According to r2SCAN+rVV10, a surface Ta atom (bonded to 14 Ta; 2.2 Å below the surface's top heavy atom; one of 16 alike) of clean Ta(110) surface has a length of the shortest tantalum–tantalum bond of 2.78 Å and a d_max(Ta–Ta) of 3.29 Å.